{"formula": "wurtzite GaN", "sg": "P63mc", "case": "F on N's site next to Zn on Ga's site, charge 0, spin 1/2, about C1 symmetry, nucleus: Ga with 4 N at 1.94 to 1.95 Å, 3.15 Å from the atom with the most spin", "xc": "DFT-HSE06", "remark": "this charge is never the stable one; the isotropic part lacks core polarization", "principal ⁶⁹Ga hyperfine value (smallest in size) [MHz]": 67.2, "principal ⁶⁹Ga hyperfine value (middle in size) [MHz]": 67.7, "principal ⁶⁹Ga hyperfine value (largest in size) [MHz]": 76.6}